DFT results

Task: estimate the SevenNet-0 (machine-learned potential) result for SrCaCoMoO$_6$ [I$\bar{4}$].
Answer: highest Γ-point phonon frequency of the simulation cell 734.4 1/cm